First-principles data

Within HSE06 on r2SCAN geometries, an O atom (bonded to 1 In, 1 Ga and 1 Zn; to 2 In, 1 Ga and 1 Zn without the defect; 3.21 Å from the defect) at interstitial H (charge +1; as a hydroxyl; nearest metals Zn at 2.6 Å, Zn at 2.6 Å, Zn at 2.7 Å, In at 2.9 Å and Ga at 3.1 Å) in a-InGaZnO₄ obtained at a quenching rate of 270 K ps⁻¹ (remark: such values missed their lab check; a learned potential made the glass) is found to have a C_Q(¹⁷O) of 2.93 MHz.